Calculated properties

When Cs2FeBrF6 in I4/mmm (spins ferromagnetic) is calculated with PBEsol+SOC, the magnetic moment is 0.50 μ_B/atom.

We ran DFT (PBEsol) on Ti4Rh4As3P in Pm and found that its DOS within ~0.4 eV of E_F is 0.441 states/eV per atom.

When Sb2Ga2SSe5 in P-3m1 is calculated with HSE12s, the DOS within ~0.2 eV of E_F is 0.101 states/eV per atom.

We ran DFT (PBEsol) on Hf2Ag5 in I4/mmm and found that its ρ is 11.77 g cm⁻³, its mean nearest-neighbor separation is 2.879 Å, its a-axis lattice constant is 3.047 Å, its c-axis lattice parameter is 27.25 Å and its average Hf-site bond length (12 nearest neighbors) is 3.017 Å.

We ran DFT (PBEsol) on Ba6Bi3N2 in I4/mmm and found that its DOS within ~0.4 eV of E_F is 1.127 states/eV per atom, its VRH shear modulus G is 9.66 GPa, its VRH Young's modulus is 26.24 GPa, its C11 is 38.94 GPa, its C12 is 28.61 GPa and its C13 is 23.74 GPa.

We ran DFT-LDA on NiAu3In in I4mm (20 GPa) and found that its DOS within ~0.2 eV of E_F is 0.470 states/eV per atom.

When LiMn3O6 in C2/m is calculated with r2SCAN meta-GGA, the average Li-site bond length (6 nearest neighbors) is 2.137 Å.

We ran r2SCAN meta-GGA on Ni6Pd2Sn3Sb in Pmm2 and found that its DOS within ~0.4 eV of E_F is 0.609 states/eV per atom.

We ran B3PW91 on PtZrSnSe6 in P-31m (remark: doubtful: it includes the strain energy of another functional's geometry) and found that its ΔE relative to the P312 configuration is -47.21 meV atom⁻¹.

We ran rMS-RPBEl on Au3Mg4 in I4/mmm (+3.6% biaxial strain in the (110) plane, other dimensions held) and found that its DOS within ~0.2 eV of E_F is 0.321 states/eV per atom.

When VMnFe4 in F-43m is calculated with r2SCAN meta-GGA (remark: doubtful), the DOS within ~0.2 eV of E_F is 0.483 states/eV per atom, the spin polarisation near the Fermi level is -46.73 %, the VRH shear modulus G is 93.71 GPa, the VRH Young's modulus is 229.2 GPa, the C11 is 250.0 GPa and the C12 is 82.03 GPa.

When C7H5NO5 in P-1 ((100) in-plane biaxial strain of -1.6%) is calculated with rVV10, the ΔE vs. the undeformed cell is 0.435 meV atom⁻¹ and the average in-plane stress (tensile positive) is -0.455 GPa.